Computed values

Task: estimate the r2SCAN+D4 result for trigonal Mg2SiO4 (space group P-3m1, trigonal).
Answer: direction-averaged optical dielectric constant 2.708, n_avg (long-wavelength limit, mean over directions) 1.646 and extraordinary minus ordinary refractive index 0.025
When Mg2SiO4 (forsterite) is measured, the refractive index is 1.67 (at 589 nm, single value for birefringent crystal). When Mg2SiO4 (forsterite, Pnma) is measured, the size of the birefringence is 0.035 (at 589 nm, gamma minus alpha).

Task: estimate the SOGGA result for tetragonal Sr2IrH5 (space group I4mm, tetragonal) (remark: doubtful).
Answer: direction-averaged optical dielectric constant 8.259 and n_avg (long-wavelength limit, mean over directions) 2.874